First-principles data

Task: estimate the r2SCAN meta-GGA result for the (31-2) surface of Cu2Au5 (C2/c).
Answer: workfunction 5.06 eV

Q: What does r2SCAN meta-GGA give for hexagonal Al$_8$CO$_4$N$_4$ (P6$_3$mc)?
A: The cell volume per atom is 10.2 A^3/atom.

Q: What does r2SCAN meta-GGA give for Ni2RuMoRe2O11F (Amm2)?
A: The formation enthalpy is -1.66 eV atom⁻¹.

Q: What does r2SCAN+rVV10 give for cubic SnGe$_4$Si$_{11}$ (F$\bar{4}$3m)?
A: The formation enthalpy is 0.05 eV atom⁻¹.